compound; symmetry; method; net moment [μB/atom]
orthorhombic FeCo2Pt; Pmm2, orthorhombic; LDA; 1.5